Calculated properties

- lanthanum tantalum oxide (La6TaO12) (space group #148), (0001)-oriented surface: DFT (r2SCAN) workfunction 5.72 eV
- Sc-Sn compound Sc3Sn (space group #194), (30-31)-oriented surface: DFT (r2SCAN) workfunction 3.57 eV